First-principles data

IrZrSi (Pnma) / LDA / crystallographic density Dx: 11.13 g/cm3 / decomposition energy (negative if stable): -120 meV per atom / density of states at the Fermi level: 0.60 per eV per atom
CuCaF4 (I4/mcm) / r²SCAN / crystallographic density Dx: 3.99 g/cm3 / decomposition energy (negative if stable): -14 meV per atom / energy of cohesion: 4.64 eV per atom
NaLaSb (P63/mmc) / r²SCAN / crystallographic density Dx: 5.19 g/cm3 / decomposition energy (negative if stable): 149 meV per atom / energy of cohesion: 3.39 eV per atom / density of states at the Fermi level: 0.76 per eV per atom
Ti5Te4 (I4/m) / r²SCAN+rVV10 / crystallographic density Dx: 6.17 g/cm3 / decomposition energy (negative if stable): -73 meV per atom / energy of cohesion: 4.64 eV per atom / density of states at the Fermi level: 0.49 per eV per atom